Computed values

Our DFT code (r²SCAN) predicts that SiGe grown at 700 °C with 23% Ge and Zn doping of 10^19 cm⁻³ (remark: in holes, at the solubility limit) has a log10 of the doping limit in cm⁻³ of 15.38. HSE06 defect energies with mass action predicts that MoSe2 grown at 1100 °C (anion share 0.7) with Nb at a doping level of 10^20.7 cm⁻³ (remark: in holes, at the solubility limit) has a log10 of the doping limit in cm⁻³ of 20.94. VASP (PBEsol with hybrid band edges) predicts that Ge, doped with 10^20.5 cm⁻³ Ga, grown at 750 °C (remark: in holes, at the solubility limit) has a log10 of the doping limit in cm⁻³ of 20.54. Our DFT code (r²SCAN) predicts that Si, doped with 10^16.95 cm⁻³ Zn and 10^16.56 cm⁻³ P, grown at 1100 °C (remark: in holes, at the solubility limit) has a log10 of the doping limit in cm⁻³ of 16.67. Our DFT code (r²SCAN) gives SnS, doped with 10^19.6 cm⁻³ Na, grown at 500 °C with anion share 0 (remark: in holes, at the solubility limit) a log10 of the doping limit in cm⁻³ of 20.36. Our DFT code (r²SCAN) gives ZnTe grown at 1000 °C (anion share 0.3) with As at a doping level of 10^19.3 cm⁻³ (remark: in holes, at the solubility limit) a log10 of the doping limit in cm⁻³ of 20.41. Our DFT code (r²SCAN) gives CdTe, doped with 10^17 cm⁻³ P, grown at 800 °C with anion share 0.25 (remark: in holes, at the solubility limit) a log10 of the doping limit in cm⁻³ of 19.52. VASP (PBEsol with hybrid band edges) gives zinc-doped GaSe with a dopant concentration of 10^19 cm⁻³, annealed at 600 °C after growth at 900 °C, an anion share of 1 and a hydrogen partial pressure of 10^0 bar (remark: in holes, at the solubility limit) a log10 of the doping limit in cm⁻³ of 15.70. Our DFT code (r²SCAN) gives GaAs grown at 1000 °C (anion share 0.5) with Zn at a doping level of 10^19.3 cm⁻³ (remark: in holes, at the solubility limit) a log10 of the doping limit in cm⁻³ of 20.75. VASP (PBEsol with hybrid band edges) predicts that beryllium-doped GaAs with a dopant concentration of 10^15.4 cm⁻³, annealed at 450 °C after growth at 625 °C, an anion share of 0.5 and a hydrogen partial pressure of 10^−1 bar (remark: in holes, at the solubility limit) has a log10 of the doping limit in cm⁻³ of 19.60. VASP (PBEsol with hybrid band edges) predicts that arsenic-doped WSe2 with a dopant concentration of 10^19.7 cm⁻³, annealed at 425 °C after growth at 1100 °C, an anion share of 0.15 and a hydrogen partial pressure of 10^−3.5 bar (remark: in holes, at the solubility limit) has a log10 of the doping limit in cm⁻³ of 18.67. VASP (PBEsol with hybrid band edges) predicts that hexagonal 4H-SiC with Al at a doping level of 10^20.3 cm⁻³ (growth conditions: 2100 °C, anion share 1) (remark: in holes, at the solubility limit) has a log10 of the doping limit in cm⁻³ of 17.86. VASP (PBEsol with hybrid band edges) predicts that GaSb grown at 700 °C (anion share 0.9) with Zn at a doping level of 10^19.95 cm⁻³ (remark: in holes, at the solubility limit) has a log10 of the doping limit in cm⁻³ of 20.46. VASP (PBEsol with hybrid band edges) gives CdTe grown at 1000 °C (anion share 0.3) with P at a doping level of 10^18.8 cm⁻³ (remark: in holes, at the solubility limit) a log10 of the doping limit in cm⁻³ of 18.42. HSE06 defect energies with PBEsol corrections gives 10^17.5 cm⁻³ Mg-doped CuAlO2 from growth at 1100 °C, Cu share 1 and anion share 0.8 (remark: in holes, at the solubility limit) a log10 of the doping limit in cm⁻³ of 17.69. Our DFT code (r²SCAN) gives GaAs, doped with 10^17 cm⁻³ Sn, grown at 800 °C with anion share 0.5 (remark: in holes, at the solubility limit) a log10 of the doping limit in cm⁻³ of 4.352. Our DFT code (r²SCAN) gives WS2, doped with 10^20.61 cm⁻³ Ta, grown at 1100 °C with anion share 0.8 (remark: in holes, at the solubility limit) a log10 of the doping limit in cm⁻³ of 20.82. Our DFT code (r²SCAN) predicts that GaAs with a GaP content of 40% and beryllium doping of 10^17.9 cm⁻³, for a growth temperature of 1000 °C and an anion share of 0.5 (remark: in holes, at the solubility limit) has a log10 of the doping limit in cm⁻³ of 20.55. VASP (PBEsol) gives ZnTe with 10% CdTe, doped with 10^17.9 cm⁻³ P, grown at 950 °C with anion share 0.4 and 10^−1 bar of hydrogen, annealed at 400 °C (remark: in holes, at the solubility limit) a log10 of the doping limit in cm⁻³ of 20.10. VASP (PBEsol) gives GaSb grown at 600 °C (anion share 0.5) with Be at a doping level of 10^18.85 cm⁻³ (remark: in holes, at the solubility limit) a log10 of the doping limit in cm⁻³ of 20.30. VASP (PBEsol with hybrid band edges) gives SnSe grown at 495 °C (anion share 0.7) with Na at a doping level of 10^20.25 cm⁻³ (remark: in holes, at the solubility limit) a log10 of the doping limit in cm⁻³ of 19.90. VASP (PBEsol) predicts that Si, doped with 10^18.7 cm⁻³ B, grown at 900 °C (remark: in holes, at the solubility limit) has a log10 of the doping limit in cm⁻³ of 19.70. VASP (PBEsol) predicts that MoS2 grown in a hydrogen ambient (10^0 bar, 1100 °C, anion share 0.75) with P at a doping level of 10^17.85 cm⁻³ (remark: hydrogen from H2 or its compound with the anion, whichever gives it the lower chemical potential; in holes, at the solubility limit) has a log10 of the doping limit in cm⁻³ of 18.26. VASP (PBEsol with hybrid band edges) gives MoS2 with 10% WS2, doped with 10^20.59 cm⁻³ Ta, grown at 1100 °C with anion share 0.7 and 10^−2 bar of hydrogen, annealed at 500 °C (remark: hydrogen from H2 or its compound with the anion, whichever gives it the lower chemical potential; in holes, at the solubility limit) a log10 of the doping limit in cm⁻³ of 20.59. HSE (25% exact exchange, 33% in cubic BN) defect energies in mass action predicts that diamond (C) containing 10^19.7 B atoms/cm³, synthesized in 10^−1 bar of hydrogen at 1700 °C and subsequently heat-treated at 700 °C (remark: hydrogen from H2 or its compound with the anion, whichever gives it the lower chemical potential; in holes, at the solubility limit) has a log10 of the doping limit in cm⁻³ of 18.43. VASP (PBEsol with hybrid band edges) gives WSe2 grown at 1100 °C (anion share 0.66) with Nb at a doping level of 10^20.6 cm⁻³ (remark: in holes, at the solubility limit) a log10 of the doping limit in cm⁻³ of 20.86. Our DFT code (r²SCAN) predicts that GaSb with an AlSb content of 10% and cadmium doping of 10^19 cm⁻³, for a growth temperature of 525 °C and an anion share of 0.45 (remark: in holes, at the solubility limit) has a log10 of the doping limit in cm⁻³ of 20.01. VASP (PBEsol with hybrid band edges) predicts that GaP with 20% GaAs, doped with 10^16.5 cm⁻³ Hg, grown at 725 °C with anion share 0.5 and 10^−1.5 bar of hydrogen, annealed at 375 °C (remark: in holes, at the solubility limit) has a log10 of the doping limit in cm⁻³ of 16.54. VASP (PBEsol with hybrid band edges) gives GaSb grown at 400 °C (anion share 0.65) with Cd at a doping level of 10^19 cm⁻³ (remark: in holes, at the solubility limit) a log10 of the doping limit in cm⁻³ of 19.27. Our DFT code (r²SCAN) predicts that SnS with 50% SnSe, doped with 10^19.6 cm⁻³ Li, grown at 450 °C with anion share 1 (remark: in holes, at the solubility limit) has a log10 of the doping limit in cm⁻³ of 20.26. Our DFT code (r²SCAN) predicts that niobium-doped MoTe2 with a dopant concentration of 10^20.35 cm⁻³, annealed at 675 °C after growth at 800 °C, an anion share of 0.6 and a hydrogen partial pressure of 10^−4 bar (remark: in holes, at the solubility limit) has a log10 of the doping limit in cm⁻³ of 21.07. VASP (PBEsol with hybrid band edges) predicts that ZnTe, doped with 10^16.75 cm⁻³ As, grown at 750 °C with anion share 0.55 (remark: in holes, at the solubility limit) has a log10 of the doping limit in cm⁻³ of 18.35.